When the (11-21) surface of Gd3Mg3In2Pb (space group P-62m) is calculated with r2SCAN (remark: on the MgPb side of (11−21), O next to Gd and Mg, H to Gd and In), the r2SCAN activation energy for dissociation of adsorbed H₂O is 0.32 eV and the r²SCAN transition state energy for dissociative chemisorption of H₂O is -0.579 eV.

When the (10-10) surface of hexagonal Mn3Ge (space group P63/mmc) is calculated with r2SCAN (remark: on (10−10), next to Mn), the r2SCAN activation energy for dissociation of adsorbed H₂O is 0.75 eV, the r2SCAN E_act for surface dissociation of H₂O (gas-phase initial state) is 0.12 eV, the final-state energy for H₂O dissociation onto adjacent sites (r2SCAN) is -0.82 eV and the r²SCAN transition state energy for dissociative chemisorption of H₂O is 0.119 eV.

When the In₂Bi(112̄0) surface (space group P6₃/mmc, hexagonal) is calculated with r2SCAN (remark: on (11−20), next to In), the r2SCAN activation energy for dissociation of adsorbed H₂O is 1.17 eV, the r2SCAN E_act for surface dissociation of H₂O (gas-phase initial state) is 0.98 eV, the final-state energy for H₂O dissociation onto adjacent sites (r2SCAN) is 0.16 eV and the r²SCAN transition state energy for dissociative chemisorption of H₂O is 0.983 eV.

When the LuMnSn₂(111̄) surface (space group P2₁/m, monoclinic) is calculated with r2SCAN (remark: on (11−1), O next to Lu, H to Lu and Mn), the r2SCAN activation energy for dissociation of adsorbed H₂O is 0.53 eV and the r²SCAN transition state energy for dissociative chemisorption of H₂O is -0.422 eV.

When the FeCo₃B₄(012) surface (space group Pm, monoclinic) is calculated with r2SCAN (remark: on the FeCoB2 side of (012), O next to Fe, H to B, Co and Fe), the r2SCAN activation energy for dissociation of adsorbed H₂O is 1.12 eV, the r2SCAN E_act for surface dissociation of H₂O (gas-phase initial state) is 0.47 eV and the r²SCAN transition state energy for dissociative chemisorption of H₂O is 0.472 eV.

We ran r2SCAN on the Li₃Pb(111) surface (space group Fm3̄m, cubic) (remark: on (111), O next to Li, H to Li and Pb) and found that its r2SCAN activation energy for dissociation of adsorbed H₂O is 0.41 eV, its r²SCAN transition state energy for dissociative chemisorption of H₂O is -0.42 eV and its final-state energy for H₂O dissociation onto adjacent sites (r2SCAN) is -1.63 eV.

We ran r2SCAN on the β′-AgZn(110) surface (space group Pm3̄m, cubic) (remark: on (110), next to Ag and Zn) and found that its r2SCAN activation energy for dissociation of adsorbed H₂O is 1.16 eV, its r2SCAN E_act for surface dissociation of H₂O (gas-phase initial state) is 0.92 eV, its final-state energy for H₂O dissociation onto adjacent sites (r2SCAN) is 0.12 eV and its r²SCAN transition state energy for dissociative chemisorption of H₂O is 0.922 eV.

We ran r2SCAN on the MgCu₂ Laves phase(311) surface (remark: on (311), O next to Mg, H to Cu) and found that its r2SCAN activation energy for dissociation of adsorbed H₂O is 0.40 eV and its r²SCAN transition state energy for dissociative chemisorption of H₂O is -0.416 eV.

When the (0001) surface of FeCo3Ni3 (space group P63/m) is calculated with r2SCAN (remark: on (0001), O next to Co and Fe, H to Co and Ni), the r2SCAN activation energy for dissociation of adsorbed H₂O is 0.81 eV, the r2SCAN E_act for surface dissociation of H₂O (gas-phase initial state) is 0.32 eV and the r²SCAN transition state energy for dissociative chemisorption of H₂O is 0.317 eV.

When the CaZr₂Rh₃(001) surface (space group P4/mmm, tetragonal) is calculated with r2SCAN (remark: on (001), O next to Ca, H to Ca and Rh), the r2SCAN activation energy for dissociation of adsorbed H₂O is 0.40 eV and the r²SCAN transition state energy for dissociative chemisorption of H₂O is -0.379 eV.

We ran r2SCAN on the (110) surface of Rh3CuAl2 (space group P4/mmm) (remark: on (110), O next to Al, H to Rh) and found that its r2SCAN activation energy for dissociation of adsorbed H₂O is 0.39 eV and its r²SCAN transition state energy for dissociative chemisorption of H₂O is -0.047 eV.

When the (011) surface of TiTaSi (space group Fddd) is calculated with r2SCAN (remark: on (011), O next to Ti, H to Ta and Ti), the r2SCAN activation energy for dissociation of adsorbed H₂O is 0.28 eV, the final-state energy for H₂O dissociation onto adjacent sites (r2SCAN) is -2.47 eV and the r²SCAN transition state energy for dissociative chemisorption of H₂O is -0.79 eV.

When the (010) surface of LuIn2 (space group Cmmm) is calculated with r2SCAN (remark: on (010), O next to Lu, H to In and Lu), the r2SCAN activation energy for dissociation of adsorbed H₂O is 0.75 eV and the r²SCAN transition state energy for dissociative chemisorption of H₂O is -0.226 eV.

When the (01-12) surface of Ta5Ga2C3 (space group R-3m) is calculated with r2SCAN (remark: on (01−12), O next to Ta, H to Ga and Ta), the r2SCAN activation energy for dissociation of adsorbed H₂O is 0.49 eV, the final-state energy for H₂O dissociation onto adjacent sites (r2SCAN) is -1.71 eV and the r²SCAN transition state energy for dissociative chemisorption of H₂O is -0.341 eV.

We ran r2SCAN on the HfTiAl(112̄0) surface (space group P3̄m1, trigonal) (remark: on (11−20), nearest to Ti) and found that its r2SCAN activation energy for dissociation of adsorbed H₂O is 0.25 eV and its r²SCAN transition state energy for dissociative chemisorption of H₂O is -0.662 eV.

We ran r2SCAN on the Cu3Au-type Ni₃Pt(111) surface (remark: on (111), O next to Ni, H to Pt) and found that its r2SCAN activation energy for dissociation of adsorbed H₂O is 0.86 eV, its r2SCAN E_act for surface dissociation of H₂O (gas-phase initial state) is 0.43 eV, its final-state energy for H₂O dissociation onto adjacent sites (r2SCAN) is -0.44 eV and its r²SCAN transition state energy for dissociative chemisorption of H₂O is 0.434 eV.

When the TiNb₂C₂(101̄) surface (space group C2/c, monoclinic) is calculated with r2SCAN (remark: on (10−1), O nearest to Nb and Ti, H to Ti), the r2SCAN activation energy for dissociation of adsorbed H₂O is 0.04 eV and the r²SCAN transition state energy for dissociative chemisorption of H₂O is -0.969 eV.

We ran r2SCAN on the Ag₂HgSiTe₄(102) surface (space group I4̄2m, tetragonal) (remark: on (102), O next to Si, H to Te) and found that its r2SCAN activation energy for dissociation of adsorbed H₂O is 0.48 eV, its r²SCAN transition state energy for dissociative chemisorption of H₂O is -0.25 eV and its final-state energy for H₂O dissociation onto adjacent sites (r2SCAN) is -1.08 eV.

When the (102) surface of MgGa2SiAs4 (space group I-42m) is calculated with r2SCAN (remark: on (102), O next to Ga, H to As), the r2SCAN activation energy for dissociation of adsorbed H₂O is 0.64 eV, the final-state energy for H₂O dissociation onto adjacent sites (r2SCAN) is -0.70 eV and the r²SCAN transition state energy for dissociative chemisorption of H₂O is -0.457 eV.

When the Nb₅Ge₃(213) surface (space group I4/mcm, tetragonal) is calculated with r2SCAN (remark: on (213), next to Nb), the r2SCAN activation energy for dissociation of adsorbed H₂O is 0.16 eV, the final-state energy for H₂O dissociation onto adjacent sites (r2SCAN) is -3.15 eV and the r²SCAN transition state energy for dissociative chemisorption of H₂O is -0.872 eV.

When the HfZr₃(0001) surface (space group P6₃/mmc, hexagonal) is calculated with r2SCAN (remark: on (0001), next to Hf and Zr), the r2SCAN activation energy for dissociation of adsorbed H₂O is 0.08 eV, the r²SCAN transition state energy for dissociative chemisorption of H₂O is -0.716 eV and the final-state energy for H₂O dissociation onto adjacent sites (r2SCAN) is -3.73 eV.

We ran r2SCAN on the (111) surface of Cu3AsS4 (space group P-43m) (remark: on the Cu3As side of (111), O next to As, H to S) and found that its r2SCAN activation energy for dissociation of adsorbed H₂O is 1.15 eV, its r2SCAN E_act for surface dissociation of H₂O (gas-phase initial state) is 0.88 eV, its final-state energy for H₂O dissociation onto adjacent sites (r2SCAN) is 0.59 eV and its r²SCAN transition state energy for dissociative chemisorption of H₂O is 0.884 eV.

When the h-TiAl₂(131) surface is calculated with r2SCAN (remark: on (131), next to Ti), the r2SCAN activation energy for dissociation of adsorbed H₂O is 0.44 eV and the r²SCAN transition state energy for dissociative chemisorption of H₂O is -0.267 eV.

When the Bi₅Se₅S₂(001) surface (space group C2/m, monoclinic) is calculated with r2SCAN (remark: on the S side of (001), O next to Bi, H to S), the r2SCAN activation energy for dissociation of adsorbed H₂O is 0.69 eV, the r2SCAN E_act for surface dissociation of H₂O (gas-phase initial state) is 0.30 eV, the final-state energy for H₂O dissociation onto adjacent sites (r2SCAN) is 0.12 eV and the r²SCAN transition state energy for dissociative chemisorption of H₂O is 0.303 eV.